Calculated properties

[LDA] Ge4Si3C(11-20) surface (space group #160), d_slab = 5.6 Å: WF = 4.8 eV
[GGA-PBEsol] MnFe6(1 0 0) surface (space group #12), d_slab = 4.4 Å: net magnetic moment μ = 2.4 μB per atom